Computed values

According to r2SCAN, Ba$_4$Hf$_3$O$_{10}$ in I4/mmm has a mean atomic volume of 15 A^3/atom.
According to r2SCAN, Co$_3$RuPtNi$_3$ in Fmmm has a DOS near E$_F$ (about ±0.4 eV) of 0.860 states/eV per atom, a spin polarization near the Fermi level of -50.77 % and a largest atomic spin magnetic moment of 2.092 Bohr magnetons.
At the PBEsol level, V$_4$IrNi$_3$ in R$\bar{3}$m (under 6 GPa) shows a volume change of -2.429 %.
According to r²SCAN+rVV10, IrCo$_6$Ni$_5$ in Cmmm has a magnetization M of 1.3 Bohr magnetons per atom.
According to r²SCAN+rVV10+SOC, Ta$_3$PbC in Cmcm has a DOS near E$_F$ (about ±0.2 eV) of 0.491 states/eV per atom.
According to LDA, CIP in Pmmn has a calculated E$_g$ (direct) of 3.011 eV.
According to MGGAC, Sr$_2$CuO$_2$I in R$\bar{3}$m has an electron effective mass of 0.97 mₑ.
At the OFR2 level, SnTe in F-43m (remark: doubtful: it includes the strain energy of another functional's geometry) shows a total energy with respect to the NiAs structure type of 287.9 meV/atom.